First-principles data

Q: What does r²SCAN on HSE06 geometries give for the La–vacancy complex (LaZr–VO) in monoclinic zirconium dioxide (charge -2, spin 1/2, on the O site with 3 Zr at a mean 2.09 Å, about C1 symmetry, nucleus: O with 3 Zr at 2.06 to 2.14 Å, 3.72 Å from the atom with the most spin)?
A: The quadrupole coupling eQVzz/h of ¹⁷O is 0.68 MHz and the net spin on the atom (in its Voronoi cell) is 0.049 electrons.

Task: estimate the r²SCAN on HSE06 geometries result for the Nb–H complex (Nb_Hf–Hᵢ) in monoclinic hafnia (charge -1, spin 1/2, about C1 symmetry, nucleus: O with 2 Hf at 2.01 to 2.09 Å, 1 Nb at 2.10 Å and 1 H at 2.13 Å, 2.1 Å from the atom with the most spin).
Answer: quadrupole coupling eQVzz/h of ¹⁷O -1.86 MHz and net spin on the atom (in its Voronoi cell) 0.035 electrons